Calculated properties

Crystal  Space group  Case  Theory  Calculated ε(lowest unoccupied) − ε(highest occupied) [eV]
CuAu-ordered InGaP2  P-4m2  neutral P-on-Ga antisite, 32-atom cell  GGA-PBE  0.094